AlGa2As3 in No. 156, P3m1 configuration, 33% heteroatomic pairs
functional: PET-MAD-S 1.6 (machine-learned potential)
configurational energy relative to the ordered P3m1 structure containing 17% unlike pairs: 0.473 meV atom⁻¹

SnZrCa2O6 in No. 123
functional: PBE
remark: doubtful
directionally averaged hole effective mass (harmonic mean): 1.387 m0

NiPd in No. 187, ε_biax = -1.5% in the (10-10) plane
functional: PBE
c-axis length: 4.166 angstrom
calculated density: 10.36 g/cm3
mean nearest-neighbour (NN) spacing: 2.598 angstrom
distance from nickel to the closest atom in its first coordination shell: 2.598 angstrom
longest center-to-vertex distance in the Ni coordination polyhedron: 2.732 angstrom
εzz (z normal to the (10-10) plane): 1.766 %

ZrHf3O8 in No. 38
functional: PBE0@PBE
calculated bandgap: 7.15 eV

TlAlSb2 in P-4m2
functional: PBEsol
remark: doubtful
elastic stiffness c44: 26.17 GPa
Poisson's ratio (Voigt–Reuss–Hill average): 0.325
polycrystalline longitudinal elastic wave velocity vl: 3.343 km/s
transverse wave speed cT in a polycrystalline solid: 1.701 km/s
Debye temperature (elastic): 177.3 K

CrInSr3O6 in No. 167
functional: r2SCAN
maximum atom-resolved spin moment: 2.850 μB

AlCuTe2 in No. 38
functional: PBE+D3
electronic density of states near the Fermi level (within about 0.2 eV): 0.247 states/eV per atom
average vF: 8.805 10⁵ m/s

GaIn4As2Sb3 in No. 160, ε_biax = +1% in the (001) plane
functional: PBE
εzz (z normal to the (001) plane): -0.519 %